1. PrSF [#129]: HSEsol largest spin moment on one atom 1.939 μB
2. HfVF6 [Fm-3m], Nb substituting for V, 1 in 4: SOGGA largest spin moment on one atom 2.639 μB
3. Cs2PuO2Cl4 [C2/m], (001) surface, 11.8 Å film: GGA-PBEsol largest spin moment on one atom 1.641 μB
4. Mg3MnO4 [#139]: r²SCAN (remark: not the ground state) largest spin moment on one atom 4.337 μB